First-principles data

| Formula | Symmetry | Case | Method | Result |
|---|---|---|---|---|
| Co2Al2PbSi | Imma | - | PBEsol+SOC | density of states N(E) averaged over approximately E_F ± 0.4 eV 0.460 states/eV per atom; maximum local spin moment 0.526 μB; highest atom-resolved orbital moment m_L in absolute value 0.014 μB |
| rhombohedral Hf3Al4B2 | No. 155 | - | LDA | density of states N(E) averaged over approximately E_F ± 0.4 eV 0.156 states/eV per atom |
| orthorhombic Ca4Ag3AuAs4 | No. 44 | - | LDA | density of states N(E) averaged over approximately E_F ± 0.4 eV 0.099 states/eV per atom |
| Zr3Ti6CN2 | C2/m | +2.4% biaxial strain in the (001) plane | HSE06 | density of states N(E) averaged over approximately E_F ± 0.4 eV 0.477 states/eV per atom; strain energy per atom 16.41 meV atom⁻¹; average in-plane stress (tensile positive) 6.839 GPa |